hexagonal perovskite BaNiO₃ ((0001)-plane biaxial strain: +2%) was studied in TASK, where its theoretical smallest direct gap equals 1.759 eV.
Within HISS, CuHg₂InS₄ (#8) is found to have a theoretical smallest direct gap of 1.224 eV and a hole mass (harmonic mean over directions) of 0.415 m_e.
Within DD-r²SCANH, Pt2Se2ClF3 (P1) is found to have a theoretical smallest direct gap of 2.812 eV.
VRuSb (F-43m) (on the lattice of VFeSb) was studied in PBE0, where its theoretical smallest direct gap equals 2.642 eV.